Simulation summary

AlKO4Si (#159), -3% (0001) biaxial strain by PBEsol => perpendicular strain ε⊥ along the (0001) normal 1.040 %
AlBNP (#187), -2.4% (0001) biaxial strain by PBE+D3(BJ) => perpendicular strain ε⊥ along the (0001) normal 0.535 %
Ta2Mo4CN5 (P3m1), -2% biaxial strain in the (0001) plane by PBE => perpendicular strain ε⊥ along the (0001) normal 1.064 %
ordered Sn0.2Ge0.8S0.2Te0.8 (#160), +0.8% (0001) biaxial strain by rev-vdW-DF2 => perpendicular strain ε⊥ along the (0001) normal -0.810 %
Bi2FeMnO6 (#146), -1.5% (0001) biaxial strain by PBEsol => perpendicular strain ε⊥ along the (0001) normal 1.933 %
PtS2Se2V (#164), +0.8% (0001) biaxial strain by PBE+D3(BJ) => perpendicular strain ε⊥ along the (0001) normal -1.127 %
Bi3SbTe6 (#160), -1% (0001) biaxial strain by PBE+D3(BJ) => perpendicular strain ε⊥ along the (0001) normal 1.087 %
S5SeSn3 (#156), -1.5% (0001) biaxial strain by PBE+D3(BJ) => perpendicular strain ε⊥ along the (0001) normal 1.294 %
PbSb2Te4 (#166), +3% (0001) biaxial strain by r2SCAN+rVV10 => perpendicular strain ε⊥ along the (0001) normal -3.493 %
ordered Cd0.75Hg0.25Te (#156), +1% (0001) biaxial strain by PBEsol => perpendicular strain ε⊥ along the (0001) normal -0.767 %
hexagonal GeSb4Te7 (P-3m1), +2% biaxial strain in the (0001) plane by rVV10 => perpendicular strain ε⊥ along the (0001) normal -2.121 %
ordered AlTe0.5Se0.25S0.25 (#156), +1.5% (0001) biaxial strain by PBE+D3(BJ) => perpendicular strain ε⊥ along the (0001) normal -0.896 %
YSc2In2N5 (R-3m), +1.6% biaxial strain in the (0001) plane by PBEsol => perpendicular strain ε⊥ along the (0001) normal -0.858 %
Zn2GeHfO6 (R3), -0.8% biaxial strain in the (0001) plane by PBEsol => perpendicular strain ε⊥ along the (0001) normal 0.713 %
ψ-Au3In2, -1.2% (0001) biaxial strain by PBE => perpendicular strain ε⊥ along the (0001) normal 1.023 %
TaWS4 (P-3m1), -2.4% biaxial strain in the (0001) plane by PBE+D3(BJ) => perpendicular strain ε⊥ along the (0001) normal 0.596 %